First-principles data

CON6 (Pnma), (011) surface; r2SCAN+rVV10; surface energy γ: 0.12 J/m^2
Ga2SiSe (I-42d), (110) surface; DFT (r2SCAN); surface energy γ: 0.72 J/m^2